First-principles data

With DD-r2SCAN, we obtain for Ca(Ga) in β-Ga2O3 [C2/m] (most stable configuration of each charge state) (remark: not checked against measurements) a V_rel (q = +1, EF = VBM) of 13.8 Å³ and a ΔV_rel (q = +1, EF = EC) of 21.0 Å³.
Calculations on an isolated TiO2(110) slab of 8 cation layers cleaved from bulk anatase (I41/amd) (unpassivated) with LDA on r2SCAN+rVV10 geometries (remark: not checked against measurements) yield a surface energy γ (mean of both faces) of 1.41 J/m^2 and a magnitude of the vacuum potential step across the slab of 0.00 eV.
With ωB97M-V without VV10//ωB97X-D3(BJ), we obtain for gaseous SnF3 (name: tin trifluoride) a total dipole moment of 3.17 D.
With rev-vdW-DF2//r2SCAN+rVV10, we obtain for Mo(C6H6)2 adsorbed on a full inhibitor layer of acetic acid (bound by AcOH + NH2* → C2H3O2* + NH3; 4.3 per nm²), less one molecule per cell, on amorphous Si3N4, surface groups: 4.3 NH2/nm² + 4.3 NH/nm² (A = 1.16 nm² per cell) (remark: not checked against measurements; a structure isn't fully relaxed; one patch of a glass that a learned potential made; the slab has a lower form) a molecular adsorption energy, E(surface + molecule) − E(surface) − E(molecule) of -0.73 eV.